{"formula": "bare Ru(0001) surface", "case": "RuO4 adsorbed on a full inhibitor layer of butylamine (bound by BuNH2 → C4H10N* + ½ H2; 2.5 per nm²), supercell area of 1.57 nm²", "xc": "r²SCAN+rVV10", "remark": "not checked against measurements", "molecular ΔE_ads (negative for binding) [eV]": -5.31}
{"formula": "amorphous Al2O3 with 7.2 OH per nm²", "case": "H2O adsorbed on a full inhibitor layer of bis(dimethylamino)dimethylsilane (bound by SiMe2(NMe2)2 + H* → SiC4H12N* + C2H7N; 1.8 per nm²), 1.11 nm² cell", "xc": "r²SCAN+rVV10", "remark": "this method missed its lab check on layers' densities and losses; one patch of a glass that a learned potential made; the slab has a lower form", "molecular ΔE_ads (negative for binding) [eV]": -0.88}
{"formula": "amorphous Ta2O5 surface with an OH density of 4.7 nm⁻²", "case": "tricarbonyl(trimethylenemethane)ruthenium adsorbed on a full inhibitor layer of butanethiol (bound by BuSH + OH* → C4H9S* + H2O; 3.1 per nm²), less one molecule per cell,, supercell area of 1.27 nm²", "xc": "rev-vdW-DF2//r²SCAN+rVV10", "remark": "not checked against measurements; one patch of a glass that a learned potential made; the slab has a lower form", "molecular ΔE_ads (negative for binding) [eV]": -0.90}
{"formula": "bare W(110)", "case": "H2O adsorbed on a full inhibitor layer of butylphosphonic acid (bound by BuPO3H2 → PC4H10O3* + ½ H2; 5.4 per nm²), 1.48 nm² cell", "xc": "rev-vdW-DF2//r²SCAN+rVV10", "remark": "r2SCAN+rVV10 missed its lab check on layers' densities and losses", "molecular ΔE_ads (negative for binding) [eV]": -0.15}
{"formula": "SiOCH, modeled as methylated amorphous SiO2 with 2.8 Si-CH3 and 1.4 OH per nm²", "case": "tricarbonyl(trimethylenemethane)ruthenium adsorbed on a full inhibitor layer of butylphosphonic acid (bound by BuPO3H2 + OH* → PC4H10O3* + H2O; 0.7 per nm²), supercell area of 1.45 nm²", "xc": "optB88-vdW//r²SCAN+rVV10", "remark": "not checked against measurements; one patch of a glass that a learned potential made; the slab may have a lower form", "molecular ΔE_ads (negative for binding) [eV]": -0.78}
{"formula": "bare Cu(111) surface", "case": "HfCl4 adsorbed on a full inhibitor layer of (dimethylamino)dimethyl(octyl)silane (bound by SiMe2(nOct)(NMe2) → SiC12H28N* + ½ H2; 1.3 per nm²), supercell area of 1.48 nm²", "xc": "optB88-vdW//r²SCAN+rVV10", "remark": "not checked against measurements", "molecular ΔE_ads (negative for binding) [eV]": -0.55}
{"formula": "amorphous Si3N4 with 4.3×10¹⁴ cm⁻² NH2 and 4.3×10¹⁴ cm⁻² NH", "case": "MoCl5 adsorbed on a full inhibitor layer of dichlorodimethylsilane (bound by SiMe2Cl2 + H* → SiC2H6Cl* + HCl; 2.6 per nm²), less one molecule per cell,, supercell area of 1.16 nm²", "xc": "r²SCAN+rVV10", "remark": "not checked against measurements; one patch of a glass that a learned potential made; the slab has a lower form", "molecular ΔE_ads (negative for binding) [eV]": -1.19}
{"formula": "amorphous HfO2 surface with an OH density of 6.7 nm⁻²", "case": "tetrakis(dimethylamido)hafnium adsorbed on a full inhibitor layer of methanethiol (bound by MeSH + OH* → CH3S* + H2O; 3.3 per nm²), less one molecule per cell,, supercell area of 1.19 nm²", "xc": "HSE06-D3(BJ)//r²SCAN+rVV10", "remark": "not checked against measurements; one patch of a glass that a learned potential made", "molecular ΔE_ads (negative for binding) [eV]": -1.50}
{"formula": "hydroxylated m-ZrO2(-111) with 4.5 bridging OH/nm²", "case": "H2 adsorbed on a full inhibitor layer of butanal (bound by butanal + H* → C4H9O*; 3.0 per nm²), supercell area of 1.33 nm²", "xc": "HSE06-D3(BJ)//r²SCAN+rVV10", "remark": "r2SCAN+rVV10 missed its lab check on layers' densities and losses; the reference surface relaxed to a lower form", "molecular ΔE_ads (negative for binding) [eV]": -0.12}
{"formula": "wurtzite CoO(0001) with 5.7 bridging OH per nm² (a model of cobalt's native oxide)", "case": "H2 adsorbed, 1.40 nm² cell", "xc": "optB88-vdW//r²SCAN+rVV10", "remark": "not checked against measurements; this method nearly closes the oxide's gap", "molecular ΔE_ads (negative for binding) [eV]": -0.08}
{"formula": "clean (001) surface of C54-type TiSi2", "case": "tricarbonyl(trimethylenemethane)ruthenium adsorbed on a full inhibitor layer of bis(dimethylamino)dimethylsilane (bound by SiMe2(NMe2)2 → SiC4H12N* + C2H6N*; 1.3 per nm²), supercell area of 1.57 nm²", "xc": "rev-vdW-DF2//r²SCAN+rVV10", "remark": "not checked against measurements; includes a rearrangement of the surface; the slab has a lower form", "molecular ΔE_ads (negative for binding) [eV]": -0.90}
{"formula": "clean TiN(100) surface", "case": "tris(dimethylamino)(methyl)silane adsorbed, supercell area of 1.16 nm²", "xc": "r²SCAN+rVV10", "remark": "not checked against measurements", "molecular ΔE_ads (negative for binding) [eV]": -1.31}